Computed values

crystal, symmetry, system, method, remark, result
Ga3NPSb, Imm2, -, r2SCAN+D3(BJ)-ATM, -, calculated bandgap energy 0.00 eV
AuSn4Sb2, C2/m, "(100) surface plane, 17.8 Å thin film", PBEsol, -, surface energy σ 0.51 J/m^2
Mg4VO5, I4/m, "(001) surface plane, 4.2 Å thin film", HSE06, not the ground state, surface energy σ 1.01 J/m^2
Ag3AsS4, Pmn21, "Nb replacing Ag (NbAg) (site 2 of 2), site fraction 1/12", evGW0@r2SCAN, -, calculated gap between the highest occupied and lowest unoccupied levels 0.728 eV